{"formula": "HfPbCSn", "sg": "P3m1, trigonal", "xc": "revPBE", "remark": "doubtful: it includes the strain energy of another functional's geometry", "energy of formation [eV/atom]": 0.7}